First-principles data

wurtzite Si0.5Ge0.5 in #186 by PBEsol -> mean atomic volume 21.4 Å³ per atom